First-principles data

- Mg2HfN2 [R-3m]: r2SCAN+rVV10 mean atomic volume 13 Å3/atom